Computed values

[ωB97M-V/SMD//B3LYP-D4 with no outer waters] aqueous species HfCl3(OH)2(H2O)⁻, singlet state, octahedral geometry: intrinsic atomic orbital charge on Hf = 1.40 e, mean intrinsic atomic orbital charge per Cl ligand = -0.57 e, mean intrinsic atomic orbital charge per hydroxide ligand = -0.44 e, intrinsic atomic orbital charge on the water ligand = 0.18 e, intrinsic atomic orbital charge on the most positive H = 0.439 e
[ωB97M-V/SMD//B3LYP-D4 with no outer waters] aqueous [Hf(C2H5NO2)(OH)4(H2O)], distorted octahedral, singlet, ligand bound by 1 carboxyl O, protonated at amine N; ligand, in any protonation state: glycinate: intrinsic atomic orbital charge on Hf = 1.68 e, intrinsic atomic orbital charge on the glycinate ligand = 0.16 e, mean intrinsic atomic orbital charge per hydroxide ligand = -0.50 e, intrinsic atomic orbital charge on the water ligand = 0.17 e, intrinsic atomic orbital charge on the most positive H = 0.435 e
[ωB97M-V/SMD//B3LYP-D4 with no outer waters] aqueous [Hf(H3SiO4)(OH)3(H2O)2], distorted octahedral, singlet, ligand bound by 1 O, protonated at O ×3; ligand, in any protonation state: silicate: intrinsic atomic orbital charge on Hf = 1.71 e, intrinsic atomic orbital charge on the H3SiO4 ligand = -0.61 e, mean intrinsic atomic orbital charge per hydroxide ligand = -0.47 e, mean intrinsic atomic orbital charge per water ligand = 0.16 e, intrinsic atomic orbital charge on the most positive H = 0.440 e
[ωB97M-V/SMD//B3LYP-D4 with no outer waters] [Hf(NH3)(OH)4(H2O)] (solvent: water), S = 0 state in a distorted octahedral environment: intrinsic atomic orbital charge on Hf = 1.67 e, intrinsic atomic orbital charge on the ammonia ligand = 0.20 e, mean intrinsic atomic orbital charge per hydroxide ligand = -0.51 e, intrinsic atomic orbital charge on the water ligand = 0.17 e, intrinsic atomic orbital charge on the most positive H = 0.435 e
[ωB97M-V/SMD//B3LYP-D4 with no outer waters] aqueous species Hf(C2H3O2)(OH)(H2O)4²⁺, pentagonal bipyramidal, singlet, ligand bound by 2 carboxyl O; ligand, in any protonation state: acetate: intrinsic atomic orbital charge on Hf = 1.80 e, intrinsic atomic orbital charge on the acetate ligand = -0.44 e, mean intrinsic atomic orbital charge per water ligand = 0.24 e, intrinsic atomic orbital charge on the hydroxide ligand = -0.31 e, intrinsic atomic orbital charge on the most positive H = 0.454 e
[ωB97M-V/SMD//B3LYP-D4 with no outer waters] HfCl(H2O)7³⁺ (aq), triangular dodecahedron, spin multiplicity 1: intrinsic atomic orbital charge on Hf = 1.73 e, intrinsic atomic orbital charge on the Cl ligand = -0.46 e, mean intrinsic atomic orbital charge per water ligand = 0.25 e, intrinsic atomic orbital charge on the most positive H = 0.458 e
[ωB97M-V/SMD//B3LYP-D4 with no outer waters] aqueous [Hf(C2H4NO2)(OH)5]²⁻, pentagonal bipyramidal, singlet, ligand bound by 1 amine N and 1 carboxyl O; ligand, in any protonation state: glycinate: intrinsic atomic orbital charge on Hf = 1.60 e, intrinsic atomic orbital charge on the glycinate ligand = -0.59 e, mean intrinsic atomic orbital charge per hydroxide ligand = -0.60 e, intrinsic atomic orbital charge on the most positive H = 0.372 e
[ωB97M-V/SMD//B3LYP-D4 with no outer waters] [Hf(C2H4NO2)(OH)3(H2O)2] (solvent: water), distorted pentagonal bipyramidal, singlet, ligand bound by 1 O on N and 1 carbonyl O, protonated at amide N; ligand, in any protonation state: acetohydroxamate: intrinsic atomic orbital charge on Hf = 1.67 e, intrinsic atomic orbital charge on the acetohydroxamate ligand = -0.43 e, mean intrinsic atomic orbital charge per water ligand = 0.17 e, mean intrinsic atomic orbital charge per hydroxide ligand = -0.53 e, intrinsic atomic orbital charge on the most positive H = 0.439 e
[ωB97M-V/SMD//B3LYP-D4 with no outer waters] aqueous [Hf(SO4)(OH)2(H2O)3], distorted octahedral, singlet, ligand bound by 1 sulfuryl O; ligand, in any protonation state: sulfate: intrinsic atomic orbital charge on Hf = 1.76 e, intrinsic atomic orbital charge on the SO4 ligand = -1.45 e, mean intrinsic atomic orbital charge per hydroxide ligand = -0.42 e, mean intrinsic atomic orbital charge per water ligand = 0.18 e, intrinsic atomic orbital charge on the most positive H = 0.454 e
[ωB97M-V/SMD//B3LYP-D4 with no outer waters] [Hf(C2H3O2)2(OH)2(H2O)2] (solvent: water), pentagonal bipyramidal, singlet, ligand bound by 3 carboxyl O; ligand, in any protonation state: acetate: intrinsic atomic orbital charge on Hf = 1.73 e, mean intrinsic atomic orbital charge per acetate ligand = -0.54 e, mean intrinsic atomic orbital charge per water ligand = 0.15 e, mean intrinsic atomic orbital charge per hydroxide ligand = -0.47 e, intrinsic atomic orbital charge on the most positive H = 0.440 e
[ωB97M-V/SMD//B3LYP-D4 with no outer waters] [Hf(OH)6]2- (solvent: water), singlet state, octahedral geometry: intrinsic atomic orbital charge on Hf = 1.63 e, mean intrinsic atomic orbital charge per hydroxide ligand = -0.60 e, intrinsic atomic orbital charge on the most positive H = 0.374 e
[ωB97M-V/SMD//B3LYP-D4 with no outer waters] aqueous species Hf(C2O4)(OH)3(H2O)⁻, distorted octahedral, singlet, ligand bound by 2 carboxyl O; ligand, in any protonation state: oxalate: intrinsic atomic orbital charge on Hf = 1.72 e, intrinsic atomic orbital charge on the oxalate ligand = -1.44 e, mean intrinsic atomic orbital charge per hydroxide ligand = -0.48 e, intrinsic atomic orbital charge on the water ligand = 0.17 e, intrinsic atomic orbital charge on the most positive H = 0.437 e